Simulation summary

trigonal IrKSe2 [P-3m1] was studied in SevenNet-0 (machine-learned potential), where its isotropic shear modulus μ (Hill approximation) equals 22.06 GPa, its E_Hill equals 58.09 GPa, its elastic stiffness coefficient c11 equals 105.0 GPa, its elastic stiffness coefficient c12 equals 53.79 GPa, its elastic stiffness coefficient c13 equals 26.67 GPa and its elastic stiffness coefficient c33 equals 70.74 GPa.